Simulation summary

When Li$_{2}$O in #62 (+0.75% strain applied along the [001] axis) is calculated with PBEsol+D3(BJ), the computed min. direct gap is 5.618 eV.

We ran PBEsol on NiPdPtFe$_{5}$ in #38 (+0.5% isotropic strain within the (001) plane) and found that its density of states within about 0.2 eV of the Fermi energy is 0.894 states/eV per atom, its spin polarisation near the Fermi level is -49.02 %, its max. atomic spin moment m$_{s}$ is 2.676 μB, its strain energy is 0.280 meV/atom and its mean biaxial stress (tension positive) is 0.860 GPa.

We ran TM on CuAg$_{7}$ in #69 and found that its volume per atom is 16.2 Å³/atom.

When In3Se2S in P3m1 is calculated with r2SCAN+D3(BJ), the heat of formation is -0.69 eV per atom.

When Zn$_{5}$SrP$_{4}$ in #164 is calculated with r2SCAN, the heat of formation is -0.46 eV per atom.

When Al$_{2}$Pt$_{4}$MnV in #99 (shear strain of +0.75% between the [100] and [001] directions) is calculated with PBEsol, the ⟨d$_{NN}$⟩ is 2.673 Å, the distance from manganese to the closest atom in its first coordination shell is 2.669 Å and the longest Mn bond length in the first coordination shell is 2.791 Å.

We ran PBEsol on Cu$_{7}$Ti$_{2}$ in #12 and found that its heat of formation is -0.06 eV per atom.

When VLi$_{3}$S$_{3}$Te in #160 is calculated with PBEsol+DMFT, the largest screened d-shell local moment in the paramagnetic phase is 0.050 μB and the largest instantaneous d-shell magnetic moment is 1.713 μB.

When WZrS$_{4}$ in #10 is calculated with vdW-DF3-opt1, the density of states within about 0.2 eV of the Fermi energy is 0.521 states/eV per atom.

When wurtz-kesterite ZnAg$_{2}$SiS$_{4}$ (+1.5% strain applied along the [001] axis) is calculated with PBEsol, the volume per atom is 20.3 Å³/atom.

When In$_{2}$Sr$_{3}$O$_{4}$Te$_{2}$ in #166 (under 1.5 GPa) is calculated with rVV10, the change in cell volume is -3.018 %.

When C$_{2}$N$_{2}$S in #64 is calculated with r2SCAN+D3(BJ), the heat of formation is 0.59 eV per atom.

When AlNiSc$_{2}$O$_{6}$ in #146 is calculated with SevenNet-l3i5 (machine-learned potential), the Hill-averaged shear modulus G$_{H}$ is 51.90 GPa, the isotropic Young's modulus in the Voigt–Reuss–Hill (VRH) scheme is 139.0 GPa, the c$_{11}$ is 247.7 GPa, the c$_{12}$ is 143.3 GPa, the c$_{13}$ is 90.23 GPa and the c$_{33}$ is 187.2 GPa.

When Ru$_{8}$W in #139 is calculated with r2SCAN, the volume per atom is 13.8 Å³/atom.

We ran MGGAC on AgEuSF in #129 and found that its net magnetization is 1.75 μB per atom.

We ran r2SCAN on MoSi2C3 in Cmc21 and found that its a is 3.098 Å, its lattice constant b is 17.30 Å, its unit-cell edge length c is 5.006 Å, its ρ is 4.657 g/cm3 and its ⟨d$_{NN}$⟩ is 1.905 Å.

We ran PBEsol on Cu$_{2}$ScYO$_{4}$ in #164 and found that its K$_{0}$ is 136 GPa.

We ran PET-OMat-S (machine-learned potential) on Al$_{4}$CuAg$_{2}$Ir in #156 (+1.5% isotropic strain within the (0001) plane) and found that its strain energy is 4.962 meV/atom and its mean biaxial stress (tension positive) is 3.230 GPa.

We ran MACE-MPA-0 (machine-learned potential) on CrTi$_{2}$ in #139 (+3% isotropic strain within the (001) plane) and found that its volume per atom is 15.4 Å³/atom.

We ran PBE0 on ordered Ba$_{0.5}$Sr$_{0.5}$Cl$_{2}$ in #123 (+2.4% isotropic strain within the (110) plane) and found that its computed VBM–CBM gap is 6.87 eV.

We ran SevenNet-l3i5 (machine-learned potential) on Bi$_{2}$SnGa in #225 and found that its lowest optical phonon frequency at Γ (imaginary shown as negative) is 28.96 cm^-1.

When Pt$_{2}$NbLi in #123 (+2% isotropic strain within the (001) plane) is calculated with HSE06, the density of states within about 0.2 eV of the Fermi energy is 0.423 states/eV per atom and the mean Fermi velocity ⟨v$_{F}$⟩ is 7.843 10⁵ m/s.

When ordered Mg$_{0.8}$Zn$_{0.2}$Te in #166 is calculated with r2SCAN+D4, the computed min. direct gap is 0.705 eV.

We ran r2SCAN on CdAg$_{2}$SiSe$_{2}$Te$_{2}$ in #7 and found that its conduction-band effective mass is 0.10 m0.

When Rb$_{2}$SbSeCl$_{5}$ in #107 (shear strain of +3.38% between the [110] and [001] directions) is calculated with HSE06, the ⟨d$_{NN}$⟩ is 2.706 Å, the distance from chlorine to the closest atom in its first coordination shell is 2.454 Å and the longest Cl bond length in the first coordination shell is 2.458 Å.

We ran SevenNet-0 (machine-learned potential) on TlAgO$_{2}$ in #166 (remark: without LO-TO splitting) and found that its ω$_{max}$(Γ) is 506 cm^-1.

When Rb2KHg3Sb2 in #166 is calculated with MACE-MPA-0 (machine-learned potential) (remark: doubtful: it relaxed to a cell whose proportions differ from the given one's by over 8%), the lowest optical phonon frequency at Γ (imaginary shown as negative) is -38.41 cm^-1.

When NiCoSi$_{2}$ in #11 is calculated with LDA, the density of states within about 0.2 eV of the Fermi energy is 0.379 states/eV per atom, the spin polarisation near the Fermi level is -26.37 % and the max. atomic spin moment m$_{s}$ is 0.337 μB.

When LiBa2Fe2N3 in C2/c is calculated with LDA (remark: doubtful: the gap is so narrow that the bands may be crossed or inverted), the computed VBM–CBM gap is 0.08 eV.

When NbTa$_{2}$TiS$_{8}$ in #10 is calculated with rVV10, the density of states within about 0.4 eV of the Fermi energy is 0.515 states/eV per atom.

We ran r2SCAN+D3(BJ) on C2Cl4N3P in Cmcm (+1% biaxial strain in the (001) plane) and found that its directionally averaged hole effective mass (harmonic mean) is 1.984 m0, its strain energy is 0.365 meV/atom and its mean biaxial stress (tension positive) is 0.298 GPa.

When YB$_{2}$C$_{2}$ in #127 is calculated with PET-MAD-S 1.6 (machine-learned potential), the heat of formation is -0.59 eV per atom.